formula, space group, case, functional, remark, density of states within about 0.2 eV of the Fermi level [states/eV per atom]
ReSSe, "P3̄m1, #164", under biaxial strain of +1% in the (0001) plane, r2SCAN+rVV10, -, 0.659
silicon carbide (SiC), "R3m, #160", -, PBEsol, -, 0.174
MoReSe4, P-6m2, at 1 GPa, PBE, -, 0.525
ordered Ga₀.₅Al₀.₅, "C2/m, #12", under biaxial strain of +1% in the (001) plane, LDA, "doubtful: the k-mesh, or the interpolation on it, may be too coarse", 0.376